Computed values

According to HSE06 on r2SCAN geometries, substitutional Be on the Si site at the Si-core 90° Shockley partial in SiC (space group F-43m, No. 216) (Burgers vector 1/6⟨112⟩, line along ⟨110⟩, glide plane (111), core structure: glide set, with the double-period reconstruction, one defect per 12.3 Å of line) (remark: the same calculation in r2SCAN missed its lab check in Si) has a defect–dislocation binding energy at E$_{F}$ = E$_{V}$ + 0.64 eV, positive for attraction of 4.08 eV and a defect–dislocation binding energy at E$_{F}$ = E$_{V}$ + 2.23 eV, positive for attraction of 0.95 eV.

At the dielectric-dependent r2SCAN hybrid on r2SCAN geometries level, interstitial Ru at the perfect 60° dislocation in Si (space group Fd-3m) (Burgers vector 1/2⟨110⟩, line along ⟨110⟩, glide plane (111), core structure: glide set, with a 5/7 ring and its core atoms paired along the line, one defect per 15.4 Å of line) (remark: the same calculation in r2SCAN missed its lab check) shows an E$_{b}$ to the dislocation (q = 0, E$_{b}$ > 0 attractive) of 0.92 eV.

According to dielectric-dependent r2SCAN hybrid on r2SCAN geometries, substitutional Ge on the P site at the P-core 90° Shockley partial in InP (indium phosphide) (space group F-43m, No. 216) (Burgers vector 1/6⟨112⟩, line along ⟨110⟩, glide plane (111), core structure: glide set, with the double-period reconstruction, one defect per 16.7 Å of line) (remark: the same calculation in r2SCAN missed its lab check in Si; includes the potential of a charged line, which depends on the cell) has an E$_{b}$ to the dislocation (q = -1, E$_{b}$ > 0 attractive) of 1.04 eV.

At the dielectric-dependent r2SCAN hybrid on r2SCAN geometries level, the V_Cd defect at the 30° Shockley partial with Te core in CdTe (cadmium telluride) (space group F-43m, No. 216) (dislocation with b = 1/6⟨112⟩ and u = ⟨110⟩ on the (111) slip plane, lowest-energy core found, one defect per 18.5 Å of dislocation) (remark: the same calculation in r2SCAN missed its lab check in Si) shows a binding energy to the dislocation, positive if they attract, Fermi level 57% of the way up the gap, charge 0 at the core and -2 in the bulk of 0.66 eV.

According to HSE06 on r2SCAN geometries, Sc substituting for Ga at a mixed (a+c) threading dislocation in GaN (gallium nitride) (space group P6$_{3}$mc, No. 186) (b = (1/3)⟨11-23⟩, u = [0001], gliding on (1-100), lowest-energy core of those found, linear defect density 1/(10.4 Å)) (remark: the same calculation in r2SCAN missed its lab check in Si; may not be converged with the cell's size) has an E$_{b}$ to the dislocation (q = 0, E$_{b}$ > 0 attractive) of 1.30 eV.

According to HSE06 on r2SCAN geometries, C interstitial at the interstitial-type Frank partial dislocation in C (space group Fd-3m, No. 227) (Burgers vector 1/3⟨111⟩, line along ⟨110⟩, fault plane (111), core structure: 5/7 ring, with every atom fourfold, one defect per 10.1 Å of line) (remark: the same calculation in r2SCAN missed its lab check in Si) has an E$_{b}$ to the dislocation (q = 0, E$_{b}$ > 0 attractive) of 7.96 eV, an E$_{b}$ to the dislocation (q = +1, E$_{b}$ > 0 attractive) of 8.09 eV and an E$_{b}$ to the dislocation (q = -1, E$_{b}$ > 0 attractive) of 8.64 eV.

At the r2SCAN on PBEsol geometries level, Ar on W's site at the 1/2⟨111⟩ edge dislocation in W (space group Im-3m) (Burgers vector 1/2⟨111⟩, line along ⟨112⟩, glide plane (110), one defect per 7.7 Å of line) (remark: this method missed its lab check) shows a dislocation binding energy E$_{b}$ (E$_{b}$ > 0 means attraction) of 3.30 eV.

At the dielectric-dependent r2SCAN hybrid on r2SCAN geometries level, S_Zn at the S core of the 30° Shockley partial dislocation in ZnS (zinc sulfide) (space group F-43m, No. 216) (Burgers vector 1/6⟨112⟩, line along ⟨110⟩, glide plane (111), core structure: glide set, unreconstructed, one defect per 15.2 Å of line) (remark: the same calculation in r2SCAN missed its lab check in Si; the clean core has a lower form, which was corrected for; the core shifts or is rebuilt, so it depends on the defects' spacing) shows an E$_{b}$ to the dislocation (q = 0, E$_{b}$ > 0 attractive) of 1.41 eV.

According to dielectric-dependent r2SCAN hybrid on r2SCAN geometries, Zn on Ga's site at the P core of the 30° Shockley partial in GaP (space group F-43m) (Burgers vector 1/6⟨112⟩, line along ⟨110⟩, glide plane (111), core structure: glide set, with its core atoms paired along the line, one defect per 15.4 Å of line) (remark: the same calculation in r2SCAN missed its lab check in Si; includes the potential of a charged line, which depends on the cell) has an E$_{b}$ to the dislocation (q = -1, E$_{b}$ > 0 attractive) of 0.44 eV.

According to r2SCAN on PBEsol geometries, Si on Au's site at the 1/2⟨110⟩ 60° dislocation in Au (space group Fm-3m) (Burgers vector 1/2⟨110⟩, line along ⟨110⟩, glide plane (111), one defect per 8.7 Å of line) (remark: this method missed its lab check in other metals) has a dislocation binding energy E$_{b}$ (E$_{b}$ > 0 means attraction) of 0.32 eV.

At the r2SCAN on PBEsol geometries level, Sb substituting for Mo at a ⟨100⟩ edge dislocation in Mo (space group Im-3m, No. 229) (slip vector ⟨100⟩ on (011), line sense along ⟨011⟩, one defect per 8.9 Å of dislocation length) (remark: this method missed its lab check in other metals) shows a dislocation binding energy E$_{b}$ (E$_{b}$ > 0 means attraction) of 1.48 eV.

At the r2SCAN level, interstitial Cu at the perfect screw dislocation in GaAs (gallium arsenide) (space group F-43m, No. 216) (Burgers vector 1/2⟨110⟩, line along ⟨110⟩, core structure: glide set, reconstructed with a double period, one defect per 16.0 Å of line) (remark: this method missed its lab check in Si; the core shifts or is rebuilt, so it depends on the defects' spacing) shows a defect–dislocation binding energy at E$_{F}$ = E$_{V}$ + 0.14 eV, positive for attraction of 0.96 eV and a defect–dislocation binding energy at E$_{F}$ = E$_{V}$ + 0.79 eV, positive for attraction of 1.50 eV.

According to r2SCAN, O on Sb's site at the Sb core of the 30° Shockley partial in AlSb (space group F-43m) (Burgers vector 1/6⟨112⟩, line along ⟨110⟩, glide plane (111), core structure: glide set, with its core atoms paired along the line, one defect per 17.5 Å of line) (remark: this method missed its lab check in Si; includes the potential of a charged line, which depends on the cell) has a defect–dislocation binding energy at E$_{F}$ = E$_{V}$ + 0.14 eV, positive for attraction of 1.16 eV and a defect–dislocation binding energy at E$_{F}$ = E$_{V}$ + 0.78 eV, positive for attraction of 1.95 eV.

At the dielectric-dependent r2SCAN hybrid on r2SCAN geometries level, interstitial Ti at the perfect screw dislocation in Ge (space group Fd-3m, No. 227) (Burgers vector 1/2⟨110⟩, line along ⟨110⟩, core structure: glide set, reconstructed with a double period, one defect per 16.1 Å of line) (remark: the same calculation in r2SCAN missed its lab check in Si; the core shifts or is rebuilt, so it depends on the defects' spacing; an electronic state is unsure) shows a binding energy to the dislocation, positive if they attract, Fermi level 48% of the way up the gap, charge -1 at the core and +1 in the bulk of 1.14 eV.

According to dielectric-dependent r2SCAN hybrid on r2SCAN geometries, Ni on Al's site at the threading screw (c-type) dislocation in AlN (space group P63mc) (Burgers vector [0001], line along [0001], lowest core structure found, one defect per 10.0 Å of line) (remark: the same calculation in r2SCAN missed its lab check in Si) has an E$_{b}$ to the dislocation (q = -1, E$_{b}$ > 0 attractive) of 1.70 eV.

At the r2SCAN level, B replacing N at a full screw dislocation in BN (space group F-43m, No. 216) (Burgers vector 1/2⟨110⟩, line along ⟨110⟩, lowest-energy core found, one defect per 10.2 Å of dislocation line) (remark: this method missed its lab check in Si) shows a defect–dislocation binding energy at midgap E$_{F}$, q = 0 at the core and q = -1 in the bulk, positive for attraction of 2.69 eV, an E$_{b}$ to the dislocation (q = +1, E$_{b}$ > 0 attractive) of 4.03 eV, an E$_{b}$ to the dislocation (q = 0, E$_{b}$ > 0 attractive) of 3.28 eV, an E$_{b}$ to the dislocation (q = -1, E$_{b}$ > 0 attractive) of 1.77 eV and an E$_{b}$ to the dislocation (q = -2, E$_{b}$ > 0 attractive) of 1.81 eV.

At the r2SCAN level, O on Sb's site at the Sb core of the 30° Shockley partial in GaSb (space group F-43m) (Burgers vector 1/6⟨112⟩, line along ⟨110⟩, glide plane (111), core structure: glide set, with its core atoms paired along the line, one defect per 17.3 Å of line) (remark: this method missed its lab check in Si; includes the potential of a charged line, which depends on the cell) shows an E$_{b}$ to the dislocation (q = -1, E$_{b}$ > 0 attractive) of 1.44 eV.

At the r2SCAN level, As on Se's site at the Se core of the 30° Shockley partial in ZnSe (space group F-43m) (Burgers vector 1/6⟨112⟩, line along ⟨110⟩, glide plane (111), lowest core structure found, one defect per 16.0 Å of line) (remark: this method missed its lab check in Si; includes the potential of a charged line, which depends on the cell) shows a defect–dislocation binding energy at midgap E$_{F}$, q = +1 at the core and q = -1 in the bulk, positive for attraction of 0.80 eV, an E$_{b}$ to the dislocation (q = +1, E$_{b}$ > 0 attractive) of 2.43 eV and an E$_{b}$ to the dislocation (q = -1, E$_{b}$ > 0 attractive) of -0.22 eV.

According to r2SCAN, Si substituting for As at the Al core of a 90° Shockley partial in AlAs (aluminum arsenide) (space group F-43m, No. 216) (Burgers vector 1/6⟨112⟩, line along ⟨110⟩, glide plane (111), core structure: glide set, with the double-period reconstruction, one defect per 16.1 Å of line) (remark: this method missed its lab check in Si; includes the potential of a charged line, which depends on the cell) has a defect–dislocation binding energy at E$_{F}$ = E$_{V}$ + 0.78 eV, positive for attraction of 0.92 eV and a defect–dislocation binding energy at E$_{F}$ = E$_{V}$ + 1.29 eV, positive for attraction of 0.07 eV.

According to RPBE, B interstitial at a prismatic ⟨a⟩ edge dislocation in Co (space group P6$_{3}$/mmc, No. 194) (b = 1/3⟨11-20⟩, line direction [0001], slip plane (1-100), one defect per 8.2 Å of dislocation line) (remark: the same calculation in r2SCAN missed its lab check in other metals) has a dislocation binding energy E$_{b}$ (E$_{b}$ > 0 means attraction) of 1.08 eV.

At the RPBE on PBEsol geometries level, rhodium replacing silver at the pure edge (1/2)⟨110⟩ dislocation in Ag (space group Fm-3m, No. 225) (1/2⟨110⟩(111) slip system, dislocation line along ⟨112⟩, one defect every 9.9 Å along the dislocation) (remark: the same calculation in r2SCAN missed its lab check) shows a dislocation binding energy E$_{b}$ (E$_{b}$ > 0 means attraction) of 0.03 eV.